With vdW-DF-cx, we obtain for Si3H12GaN [R3m] (remark: doubtful: it includes the strain energy of another functional's geometry) a formation enthalpy of -0.03 eV/atom.

With LDA, we obtain for AgAuCuNbTe4 [P222] (remark: doubtful: it includes the strain energy of another functional's geometry) a formation enthalpy of -0.20 eV/atom.

With PET-OMat-S (machine-learned potential), we obtain for AuCd-type NbPt a formation enthalpy of -0.63 eV/atom.

Calculations on YNiGe [P63/mmc] with r2SCAN (remark: doubtful: it relaxed to a cell whose proportions differ from the given one's by over 8%) yield a formation enthalpy of -0.81 eV/atom.

Calculations on ZnSiN2 [R3m] with MS2 (remark: doubtful: it includes the strain energy of another functional's geometry) yield a formation enthalpy of -0.43 eV/atom.

With r2SCAN, we obtain for H2As2ZrO6 [P-3] (remark: doubtful: it includes the strain energy of another functional's geometry) a formation enthalpy of -1.65 eV/atom.

Calculations on HgCd4Se2Te3 [R3m] with SevenNet-0 (machine-learned potential) yield a formation enthalpy of -0.46 eV/atom.

Calculations on ZnCd3STe3 [R3m] with HSE06 yield a formation enthalpy of -0.61 eV/atom.

With r²SCAN+rVV10, we obtain for YSc2Ni3 [P4/mmm] a formation enthalpy of -0.42 eV/atom.

Calculations on Fe2Co2Al [R-3m] with r2SCAN yield a formation enthalpy of -0.29 eV/atom.

Calculations on Ta2WCN2 [Cm] with revTPSS (remark: doubtful: it includes the strain energy of another functional's geometry) yield a formation enthalpy of -0.82 eV/atom.

Calculations on TiRhAs [F-43m] with r2SCAN yield a formation enthalpy of -1.02 eV/atom.